| Crystal | Space group | System | Method | Remark | Rigid decohesion energy at an opening of 0.25 Å [J m-2] | Rigid decohesion energy at an opening of 0.45 Å [J m-2] | Rigid decohesion energy at an opening of 0.65 Å [J m-2] | Rigid decohesion energy at an opening of 0.9 Å [J m-2] | Rigid decohesion energy at an opening of 1.4 Å [J m-2] | Rigid decohesion energy at an opening of 2.2 Å [J m-2] |
|---|---|---|---|---|---|---|---|---|---|---|
| hexagonal Ru (ruthenium) | P6<sub>3</sub>/mmc | cleavage fracture on a (0001) plane decorated with As_Ru substitutional defects, 3.95 As per nm² or 1 per 4 primitive cells of the plane, neutral cell, cut between atomic planes 2.13 Å apart | DFT (r2SCAN) | r2SCAN probably overstates the clean faces' magnetism | 0.402 | 1.002 | 1.622 | 2.321 | 3.359 | 4.171 |